ordered Mg0.5Zn0.5O (space group Pmc21, no. 26), uniaxial strain ∥ [100]: +0.8% by r²SCAN -> strain energy 0.282 meV atom⁻¹, axial stress under uniaxial loading (tensile positive) 0.980 GPa
BaAg2TiSe4 (space group I222, no. 23), (001) plane strained biaxially by +2%, remaining dimensions unchanged by PET-MAD-S 1.6 (machine-learned potential) -> strain energy 5.712 meV atom⁻¹, half-trace of the in-plane stress tensor (compression negative) 1.603 GPa